Simulation summary

- SrCaGe2TeS3 (space group Pm): r2SCAN+rVV10 E_f -1.2 eV/atom
- Rb3NaH4Po4 (space group Imm2): PBEsol E_f -0.4 eV/atom
- Sr4GeTeI2 (space group P2/m): HSE06 E_f -1.5 eV/atom
- Li2CdZnAs2 (space group R3m): RPA@r2SCAN E_f -0.6 eV/atom
- YPdAs (space group P63mc): WC E_f -1.2 eV/atom
- YZrAg4 (space group Cmmm): HSE06 (remark: doubtful: it includes the strain energy of another functional's geometry) E_f -0.2 eV/atom
- Ta5Fe (space group Cmmm): MACE-MPA-0 (machine-learned potential) E_f 0.0 eV/atom
- ScHfIrCu (space group F-43m): MACE-MPA-0 (machine-learned potential) E_f -0.7 eV/atom
- TaV3Mo4 (space group Pmmm): PBEsol E_f -0.1 eV/atom
- AgAlSiS4 (space group I-4): r2SCAN E_f -0.8 eV/atom
- Zr2Ti2SiGe (space group Imma): PBEsol E_f -0.8 eV/atom
- NaPtPS4 (space group I4/mcm): MACE-MPA-0+D3(BJ) (machine-learned potential) E_f -0.6 eV/atom
- IrRhCdPb (space group F-43m): OFR2 E_f 0.1 eV/atom
- ZrTiWSi6 (space group P2): MS-PBEl (remark: doubtful: it includes the strain energy of another functional's geometry) E_f -0.4 eV/atom
- Hf3ZrSn2C2 (space group P3m1): HSE06 (remark: doubtful: it includes the strain energy of another functional's geometry) E_f -0.9 eV/atom
- Ti3NbRu (space group R3m): PBEsol E_f -0.3 eV/atom
- CaMgSe2 (space group R3m): r2SCAN E_f -1.8 eV/atom
- TiSnS3Te (space group P3m1): r2SCAN+rVV10 E_f -0.9 eV/atom
- Zn3HgS3Te (space group Pmm2): LDA E_f -0.6 eV/atom
- RbInAsH (space group P3m1): r2SCAN E_f -0.5 eV/atom
- Ca2CdSnN (space group P4/mmm): r2SCAN E_f -0.6 eV/atom
- Ca6Sn2NF (space group Fm-3m): LDA E_f -1.6 eV/atom
- V4Fe3W (space group Im-3m): RPA@PBEsol (remark: doubtful: it includes the strain energy of another functional's geometry) E_f 0.0 eV/atom
- Ta2NbAu6Ga3 (space group Cmmm): MACE-MPA-0 (machine-learned potential) E_f -0.1 eV/atom